Calculations on VNi3 on AlGaN2(0001) with r²SCAN with HSE06 band edges (remark: this method failed its lab check) yield an n-type barrier height of 2.17 eV and a p-type barrier height of 2.01 eV.